Computed values

Compound & Case & Method & Remark & Result \\
\hline
unsupported (011) nanosheet comprising 8 cationic layers of orthorhombic Pca21-Hf$_{0.5}$Zr$_{0.5}$O$_2$ & polar axis c, Hf and Zr in alternate planes, with 1 × (O replaced by N on the positive face and O replaced by F on the negative face) per 37 Å² cell & r²SCAN+rVV10 & not checked against measurements; the bare film is only metastable & energy change from the bare film (per pair of charges put on the faces, taking up HF and NH3 and giving off H2O, negative if favorable) 0.012 eV; ionisation energy change ΔIE from the bare film (bulk band-edge reference, two-face average) 0.22 eV \\
unsupported (101) nanosheet comprising 8 cationic layers of orthorhombic Pca21-ZrO$_2$ & polar axis c, 1×2 cell, with 1 × (OH⁻ added on the positive face and H⁺ added on the negative face) per 74 Å² cell & one-shot HSE06 on r²SCAN+rVV10 orbitals and geometries & not checked against measurements; includes the effect of the field from its faces' net charge; the bare film is only metastable & adsorption energy ΔE$_{ads}$ of H$_2$O on the bare slab, normalized per pair of surface charges added (negative if stabilizing) -3.460 eV \\
unsupported (010) nanosheet comprising 6 cationic layers of orthorhombic Pca21-HfO$_2$ & polar axis c, with 1 HCl taken up on each face per 26 Å² cell & one-shot HSE06 on r²SCAN+rVV10 orbitals and geometries & not checked against measurements; the bare film is only metastable & E$_{ads}$ per HCl on the clean slab (negative if exothermic) -1.926 eV \\